Simulation summary

According to HSE06 on r2SCAN geometries, a Zn atom (bonded to 5 O; 3.80 Å from the defect) at an O vacancy holding one H (charge +1; as H on metal; the missing O was bonded to 1 Ga and 3 Zn; nearest metals Ga at 1.9 Å, Zn at 2.1 Å, Zn at 2.7 Å, Zn at 3.3 Å and Zn at 3.4 Å) in underdense amorphous InGaZnO4 of density 5.53 g/cm³ (remark: such values missed their lab check; a learned potential made the glass) has a quadrupole coupling C_Q of ⁶⁷Zn of -28.4 MHz.